DFT results

[MACE-MPA-0 (machine-learned potential)] Li2SnS3 (C2/c), neutral sulfur interstitial (S_i), 24-atom supercell, referenced to the pure elements: E_form = 1.18 eV
[HSE12] Ga4NP2As (Cm), (0 1 0)-oriented surface, 5.6 Å thick film: calculated E_g (direct) = 1.594 eV
[MACE-MPA-0+D3(BJ) (machine-learned potential)] InGaSe2 (C2/m) (remark: without LO-TO splitting): highest-frequency Γ mode without LO–TO splitting = 284 cm⁻¹
[MS-B86bl] ZrTiSe4 (P2/m), bismuth on the selenium site (BiSe) (next to 2 Ti and 1 Zr), sublattice concentration 1/16: density of states within about 0.4 eV of the Fermi energy = 0.340 states/eV per atom